First-principles data

Compound	Space group	Theory	Result
CsCl-type ScRh	-	r²SCAN	shear modulus 65.0 GPa; E 171 GPa; Poisson ratio (ν) 0.31; density 7.42 g/cc; B 151 GPa; Ranganathan–Ostoja-Starzewski anisotropy index 0.08
Pd2Pt5Al	I4/mmm	r²SCAN	interband imaginary permittivity ε″ at 3 eV 12; interband imaginary permittivity ε″ at 5 eV 5.0